First-principles data

CrMnCo₄Al₂ (space group R3̄m, #166)
functional: PET-OMat-S (machine-learned potential)
Hill-averaged shear modulus G_H: 96.88 GPa
aggregate Young's modulus Y (VRH): 248.1 GPa
elastic constant C11: 343.1 GPa
elastic constant C12: 124.2 GPa
elastic constant C13: 97.95 GPa
elastic constant C33: 367.9 GPa

B2Cl3I3 (space group P-6), at 0.5 GPa
functional: HSE06+D3
atomic volume: 35.0 Å^3/atom

Ir₂Ni (space group Pnma, #62)
functional: PBEsol
atomic volume: 13.0 Å^3/atom

half-Heusler LiInGe
functional: optB88-vdW
Poisson's ratio (Voigt–Reuss–Hill average): 0.199
aggregate compressional wave velocity V_P: 4.054 km s⁻¹
polycrystalline transverse sound velocity: 2.485 km s⁻¹
Debye temperature from elastic constants: 290.2 K